Simulation summary

We ran r2SCAN meta-GGA on Ba2Pd3Ga (Pmm2) and found that its formation energy is -0.62 eV per atom.
When ZrAgAl2 (P4/mmm) is calculated with DFT (PBEsol), the formation energy is -0.41 eV per atom.
We ran r2SCAN meta-GGA on Cs2GeP2 (Ibam) and found that its formation energy is -0.52 eV per atom.
We ran PET-OMat-S (machine-learned potential) on CsIrS2 (R3m) and found that its formation energy is -0.63 eV per atom.
We ran WC on ZrNiB4 (Cmmm) (remark: doubtful: it includes the strain energy of another functional's geometry) and found that its formation energy is -0.61 eV per atom.
We ran BLYP on ordered In0.25Ga0.75P (Amm2) (remark: doubtful: it includes the strain energy of another functional's geometry) and found that its formation energy is -0.36 eV per atom.
When Al3PNSb (P3m1) is calculated with r2SCAN meta-GGA, the formation energy is -0.37 eV per atom.
We ran DFT (PBEsol) on ordered Ag2Si0.5Ge0.5Se0.5S2.5 (Cm) and found that its formation energy is -0.27 eV per atom.
We ran HSE06 hybrid DFT on Mg4N2BrI (R-3m) and found that its formation energy is -0.89 eV per atom.
When ordered Cd0.25Zn0.75WO4 (P2) is calculated with r2SCAN meta-GGA (remark: doubtful: it includes the strain energy of another functional's geometry), the formation energy is -2.12 eV per atom.
We ran PET-MAD-S 1.6 (machine-learned potential) on Rb2Ca2H4ClF (I4/mmm) and found that its formation energy is -1.35 eV per atom.
We ran DFT-LDA on In2Al4N3P3 (P3m1) (remark: doubtful: it includes the strain energy of another functional's geometry) and found that its formation energy is -0.52 eV per atom.